- rutile TiO2 in P42/mnm, Mg on Ti's site, charge -1, spin 1/2, about Cs symmetry, nucleus: Ti with 6 O at 1.91 to 2.02 Å, 4.54 Å from the atom with the most spin, mean of 2 alike: r2SCAN on HSE06 geometries (remark: this charge is never the stable one) ⁴⁷Ti QCC -18.3 MHz, Voronoi spin population of the atom 0.000 electrons
- diamond cubic Si in Fd-3m, interstitial Ti, charge +2, spin 1, about C3v symmetry, nucleus: Ti with 10 Si at 2.48 to 2.81 Å, part of the defect and with the most spin: DD-PBE0 on HSE06 geometries (remark: not checked against measurements; rough, as it's sensitive to the k-mesh) ⁴⁷Ti QCC 12.5 MHz
- β-silicon nitride in P63/m, #176, Ti interstitial, charge +1, spin 3/2, about S6 symmetry, nucleus: Ti with 6 N at 2.43 Å, part of the defect and with the most spin: DD-PBE0 on HSE06 geometries (remark: not checked against measurements) ⁴⁷Ti QCC 15.5 MHz
- β-gallium oxide, pair made of a vacant Ga site and a Ti dopant on a Ga site, charge 0, spin 1, on the Ga site with 4 O at a mean 1.84 Å and the Ga site with 4 O at a mean 1.84 Å, about C2h symmetry, nucleus: Ti with 6 O at 1.96 to 1.97 Å, part of the defect, 3.71 Å from the atom with the most spin: r2SCAN on HSE06 geometries (remark: not checked against measurements; the sign means little, as η is near 1) ⁴⁷Ti QCC -19.6 MHz